DFT results

* Mg3WN4 (Pmn21), (110) surface, ending in Mg over N and Mg, from the bulk band edges: HSE06 hybrid DFT ionization potential (IP) 5.39 eV
* TaMo$_{2}$B$_{2}$ (110) (P4/mbm, no. 127), Mo termination above 2 Ta: r2SCAN meta-GGA E$_{vac}$ − E$_{F}$ 4.70 eV
* GaSe (R-3m): r2SCAN+rVV10 E$_{exf}$ per unit area 15.5 meV/Å², exfoliation energy E$_{exf}$ 48 meV/atom, monolayer ionization energy 6.03 eV, electron affinity of an isolated layer 3.64 eV
* tetragonal zircon BiVO4 (I41/amd), O vacancy: r2SCAN with HSE06 band edges (remark: further charges may be stable) 0–0 transition energy for hole capture starting from charge state +1 2.68 eV, Franck–Condon shift for hole capture at charge +1 1.10 eV, average phonon energy for hole capture in charge state +1 67 meV, lower bound on the electron–phonon coupling strength (Huang–Rhys S) for hole capture at defect charge +1 16.5, classical energy barrier for hole capture by multiphonon emission at charge +1 0.57 eV, emission peak energy for radiative hole capture in charge state +1 1.58 eV